DFT results

Ba4KSb3O12 [Im-3m, no. 229] by r2SCAN -> mean atoms-in-molecules (AIM) basin volume for K 13.7 Å3, mean atoms-in-molecules (AIM) basin volume for Ba 23.1 Å3, mean atoms-in-molecules (AIM) basin volume for Sb 9.3 Å3, mean atoms-in-molecules (AIM) basin volume for O 13.9 Å3
rubidium thallium hafnium sulfide RbTlHfS3 [P21/m, no. 11] by r2SCAN+rVV10 shifted to the HSE06 gap -> n(0) 2.56, electronic part of the relative permittivity (εel) 6.54, refractive index at a wavelength of 589 nm 2.83, Δn(λ → ∞) 0.182, refractive-index anisotropy at 589 nm 0.276, direct absorption edge (α = 1 μm⁻¹) 2.29 eV
lutetium nickel boride LuNi2B2 [C2/c, no. 15] by r2SCAN -> real part of the dielectric function at 633 nm -1.7, ε″(633 nm) 16
manganese zirconium sulfide MnZr4S8 [F-43m, no. 216] by r2SCAN -> modulus of rigidity (G) 22.8 GPa, modulus of elasticity 60.8 GPa, negative ratio of transverse to axial strain 0.33, density ρ 3.83 g/cm³, inverse volume compressibility 59.9 GPa, universal anisotropy index A^U 0.18
cesium indium neptunium fluoride CsInNpF6 [P312, no. 149] by r2SCAN+U -> Np 6d orbital occupancy per atom 1.2, centroid of the occupied Np 6d PDOS (E_VBM = 0) -4.57 eV, Np 5f orbital occupancy per atom 3.6, centroid of the occupied Np 5f PDOS (E_VBM = 0) -0.97 eV, F 2p orbital occupancy per atom 5.5, centroid of the occupied F 2p PDOS (E_VBM = 0) -3.81 eV
C7H7N5O2S [P-1] by r2SCAN+rVV10 shifted to the HSE06 gap -> index of refraction at 589 nm along a principal axis tilted 33° from b 1.64, RI at 589 nm (44° from the c axis) 1.79, principal refractive index at 589 nm (24° from a) 2.04
CrNi [P4/mmm] by r2SCAN -> modulus of rigidity (G) 105 GPa, modulus of elasticity 258 GPa, negative ratio of transverse to axial strain 0.23, density ρ 7.89 g/cm³, inverse volume compressibility 158 GPa, universal anisotropy index A^U 1.2
La-Zn-Sn compound La2Zn3Sn3 [Pmmm, no. 47] by r2SCAN -> unscreened intraband plasma energy 4.93 eV, lowest principal unscreened plasma frequency 4.44 eV, lowest plasmon frequency 13.10 eV, Q_LSP (−ε′/ε″) at 633 nm 0.62, solar-weighted absorptance of an optically thick sample 30 %, visible transmittance T_vis at a film thickness of 10 nm 22 %
Mg2HfZrN4 [P2/m] by r2SCAN -> stiffness matrix element C11 348 GPa, stiffness matrix element C12 92.3 GPa, stiffness matrix element C13 77.6 GPa, stiffness matrix element C22 459 GPa, stiffness matrix element C23 74.1 GPa, stiffness matrix element C33 459 GPa
Pu2OSeBr2 [Pmc21, no. 26] by r2SCAN+rVV10 -> electron effective mass me* along the a direction 8.6 m₀, c-axis electron effective mass 20 m₀
V-Ni-Ru-Ir compound VNiRuIr [Pmmm, no. 47] by r2SCAN -> closest Ni–Ir contact distance 2.58 Å, closest V–Ru contact distance 2.58 Å
Tl(NO3)3·3H2O [R-3, no. 148] by HSE06 -> calculated band gap 4.2 eV